Simulation summary

Ga$_3$PAsSb (Pm), Sn incorporated on the Ga sublattice (site 6 of 6), 1 in every 12 substituted | HSE06 hybrid DFT | computed widest band gap in the vicinity of the Fermi level: 0.462 eV | computed gap between the highest occupied and lowest unoccupied levels: 0.000 eV
SrNi$_2$As$_2$O$_8$ (R$\bar{3}$), neutral antisite As on the Ni sublattice, periodic cell with 52 atoms | SOGGA | computed widest band gap in the vicinity of the Fermi level: 0.918 eV | computed gap between the highest occupied and lowest unoccupied levels: 0.000 eV
U$_2$CuAuSn$_2$ (P$\bar{6}$m2) | HSE06 hybrid DFT | electronic density of states near the Fermi level (within about 0.4 eV): 0.479 states/eV per atom | near-E$_F$ spin polarization: 11.64 % | maximum local spin moment: 2.549 μ_B
PdSnS$_4$ (P2/m), 2D sheet, 2 monolayers | MS-B86bl | electron affinity: 5.13 eV
Pd$_8$AgGa$_2$(110) surface (C2/m), d$_{slab}$ = 11.4 Å | DFT (PBEsol) | electronic density of states near the Fermi level (within about 0.2 eV): 0.538 states/eV per atom
CaPt$_4$Ge$_2$ (P4$_2$/mnm) | DFT (PBEsol) (remark: without LO-TO splitting) | ω$_{max}$(Γ): 243 cm^-1
Mg$_2$ScCu(100) surface (I4/mmm), d$_{slab}$ = 11.1 Å | vdW-DF3-opt2 (remark: doubtful: it includes the strain energy of another functional's geometry) | surface formation energy: 1.14 J m-2
VAgGa (P4/nmm), Ta substituting for V, 1 in 8 | DFT (PBEsol) | energy of substitution: 0.48 eV
KCaBiI6 (P312) | PET-OMAD-S (machine-learned potential) | lowest ω$_{opt}$(Γ) (< 0 if imaginary): 27.19 cm^-1
Ca2Zn4AlSn3 (C222) | SG4 | atomic volume: 21.6 Å3/atom
Bi2SbTe (R-3m), (10-10) surface, 5.3 Å film | DFT (PBEsol) | surface formation energy: 0.30 J m-2
KLiO (Cmce), (001) surface, 9.6 Å film | DFT (PBEsol) | surface formation energy: 0.84 J m-2